Calculated properties

r2SCAN run on intermetallic Mn5Rh4Au4Sn (P4/nmm) finished: shear modulus = 57 GPa, Young's modulus = 153 GPa